First-principles data

tetragonal Sn3NiSr (I4mm) was studied in DFT (r2SCAN), where its electronic DOS in a window of about ±0.2 eV centered on the Fermi energy equals 0.332 states/eV per atom.